Calculated properties

* bixbyite indium oxide in Ia-3, cubic, (Mo_In + Ga_In) complex, charge +1, spin 1, on the In site with 6 O at a mean 2.18 Å and the In site with 6 O at a mean 2.19 Å, about C1 symmetry, nucleus: In with 6 O at 2.16 to 2.27 Å, 3.38 Å from the atom with the most spin: PBEsol on HSE06 geometries (remark: not a gapped ground state in this method; the isotropic part lacks core polarization) indium-115 isotropic HFC constant 228 MHz, axial hyperfine parameter b for indium-115 (with A∥ = a + 2b) 1.77 MHz
* zinc-blende indium phosphide, Pt_In defect, charge +1, spin 1, about Cs symmetry, nucleus: In with 4 P at 2.55 to 2.59 Å, 4.18 Å from the atom with the most spin, mean of 2 alike: PBEsol on HSE06 geometries (remark: the ground state is unsure; the isotropic part lacks core polarization) indium-115 isotropic HFC constant 32.2 MHz, axial hyperfine parameter b for indium-115 (with A∥ = a + 2b) 5.35 MHz